Computed values

Ti2Ag (space group I4/mmm), at 1.5 GPa by PBE+D2 → density of states within about 0.2 eV of the Fermi energy 0.719 states/eV per atom, average electron speed at the Fermi level 3.280 10⁵ m/s
delta-TiH₂ (space group Fm-3m) by rev-vdW-DF2 → density of states within about 0.2 eV of the Fermi energy 0.584 states/eV per atom, average electron speed at the Fermi level 1.935 10⁵ m/s